We ran DD-r2SCAN on N on Si's site next to Sn on Si's site in diamond cubic Si in Fd-3m (net spin 1 μB at charge 0 and 0 μB at charge -1) (remark: such values missed their lab check) and found that its spectral width of the emission at T = 0 K (h⁺ capture, initial q = -1) is 0.18 eV.